Calculated properties

Within r2SCAN+rVV10, an S atom replacing Ni at the coincident-lattice interface between orthorhombic Pnma NiSi(010) and two graphene layers (substituting for Ni 1.3 Å from the interface plane, one solute atom per 1.13 nm², matched at 4:21 surface cells, rotated by 12.6°, graphene strained by 2.4% and 1%) (remark: not checked against measurements; an idealized interface, with no sites tried inside the graphene) is found to have an E_seg relative to a substitutional site in bulk NiSi (negative if bound) of -3.80 eV.
Ru substituting for Ni at the (111) twin boundary in MnP-type NiSi (substituting for Ni 2.5 Å from the boundary plane, one solute atom per 1.14 nm²) was studied in DFT (r2SCAN) (remark: not checked against measurements), where its E_seg relative to a substitutional site in bulk NiSi (negative if bound) equals 0.09 eV.